First-principles data

TASK run on regular near-interface Si–Si bond in SiO₂/Si₀.₅Ge₀.₅(001) (Si₀.₅Ge₀.₅ pseudomorphic to Si), 1.6 Å into the Si0.5Ge0.5 from interface 1, at a site bonded to 1 Ge + 1 O + 2 Si (remark: one site in one model; shallow levels aren't counted) finished: q (E_VBM ≤ EF ≤ E_CBM, Si₀.₅Ge₀.₅) = 0.00 e